Computed values

Zr2IrRu3 in R-3m, +0.75% biaxial strain in the (0001) plane | PET-OMAD-S (machine-learned potential) | strain energy: 2.083 meV/atom | average in-plane normal stress (+ tensile, − compressive): 2.684 GPa
silica in P6$_2$22, uniaxial strain ε = +2.4% along [0001] | Vashishta (force field) | strain energy: 1.363 meV/atom | uniaxial stress (tension positive): 1.285 GPa
Ti6NiAl in Pm-3, -1% biaxial strain in the (001) plane | MEAM (force field) | strain energy: 3.062 meV/atom | average in-plane normal stress (+ tensile, − compressive): -3.076 GPa
barium hexafluoroiridate(IV) in R$\bar{3}$m, uniaxial strain ε = +3% along [11$\bar{2}$0] | DFT-r2SCAN (remark: doubtful) | strain energy: 2.002 meV/atom
Hf$_3$ZrO$_8$ in Amm2, +2% equibiaxial strain in (001) | DFT-r2SCAN | strain energy: 16.18 meV/atom | average in-plane normal stress (+ tensile, − compressive): 11.30 GPa
manganese aluminum in Pm$\bar{3}$m, uniaxial strain ε = +1.5% along [111] | DFT-r2SCAN (remark: doubtful) | strain energy: 1.711 meV/atom | uniaxial stress (tension positive): 3.551 GPa
Hf3IrPdIn3 in P-6, +2% biaxial strain in the (11-20) plane | DFT-r2SCAN (remark: doubtful) | strain energy: 9.188 meV/atom
FePd4Ni4 in C2/m, -1% biaxial strain in the (100) plane | SevenNet-l3i5 (machine-learned potential) | strain energy: 2.533 meV/atom | average in-plane normal stress (+ tensile, − compressive): -3.101 GPa
Pb$_4$Sn$_3$S$_6$Se in Cm, uniaxially strained by +2% along [010], zero transverse strain | DFT-r2SCAN | strain energy: 2.664 meV/atom | uniaxial stress (tension positive): 1.671 GPa
TiZr$_2$C$_2$ in Immm, +3% equibiaxial strain in (001) | PET-OMat-S (machine-learned potential) | strain energy: 27.38 meV/atom | average in-plane normal stress (+ tensile, − compressive): 9.442 GPa
Rb$_2$PdH$_6$ in Fm$\bar{3}$m, -0.5% equibiaxial strain in (001) | PET-OMat-S+D3(BJ) (machine-learned potential) | strain energy: 0.065 meV/atom | average in-plane normal stress (+ tensile, − compressive): -0.132 GPa
wurtzite gallium arsenide, shear strain of +1.8% between the [0001] and [1$\bar{1}$00] directions | PET-OMAD-S (machine-learned potential) | strain energy: 0.721 meV/atom | tangential stress: 0.559 GPa